{"formula": "ZnCu4", "sg": "I4/m", "case": "(110)-oriented surface, 4.1 Å film", "xc": "rSCAN", "density of electronic states g(E) within roughly 0.2 eV on either side of the Fermi level [states/eV per atom]": 0.307}
{"formula": "TiTaAl4", "sg": "Amm2", "xc": "DFT (PBEsol)", "density of electronic states g(E) within roughly 0.2 eV on either side of the Fermi level [states/eV per atom]": 0.429}
{"formula": "ThGaSi", "sg": "I-4m2", "case": "(100) surface, 4.2 Å film", "xc": "DFT (PBEsol)", "remark": "doubtful", "density of electronic states g(E) within roughly 0.2 eV on either side of the Fermi level [states/eV per atom]": 0.315}
{"formula": "Cr2Nb2CN", "sg": "P4mm", "xc": "DFT (PBEsol)", "density of electronic states g(E) within roughly 0.2 eV on either side of the Fermi level [states/eV per atom]": 0.427, "Voigt–Reuss–Hill shear modulus [GPa]": 170.5, "modulus of elasticity (Hill average) [GPa]": 429.7, "elastic tensor component C11 [GPa]": 542.8, "elastic tensor component C12 [GPa]": 228.9, "elastic tensor component C13 [GPa]": 156.9}
{"formula": "RuAg", "sg": "P-6m2", "case": "(11-20)-oriented surface, 6.7 Å film", "xc": "r2SCAN meta-GGA", "density of electronic states g(E) within roughly 0.2 eV on either side of the Fermi level [states/eV per atom]": 0.924}
{"formula": "VTiSi4", "sg": "P2/c", "case": "(010)-oriented surface, 16.9 Å film", "xc": "DFT (PBE)", "density of electronic states g(E) within roughly 0.2 eV on either side of the Fermi level [states/eV per atom]": 0.645}
{"formula": "PtTiSi2", "case": "(010)-oriented film, about 9 Å thick (on the ordered crystal's own axes), with Ge for the outermost Si", "xc": "DFT (PBE)", "density of electronic states g(E) within roughly 0.2 eV on either side of the Fermi level [states/eV per atom]": 0.604}
{"formula": "delafossite PdCoO2", "sg": "R-3m", "case": "(11-20) surface, 8.4 Å film", "xc": "DFT (PBE)", "density of electronic states g(E) within roughly 0.2 eV on either side of the Fermi level [states/eV per atom]": 0.463}